Simulation summary

When a Cl atom (bonded to 2 Hf of the surface) of reacted WCl6 (split into Cl5W (on Hf and O) and Cl (on Hf)) on bare monoclinic HfO2(-111) (coverage 0.76 per nm²) is calculated with r²SCAN+rVV10 (remark: other products may be lower), the shortest bond length Cl-Hf (to the surface) is 2.54 Å, the longest bond length Cl-Hf (to the surface) is 2.65 Å and the height above the adsorbate-free surface's top heavy atom is 0.6 Å.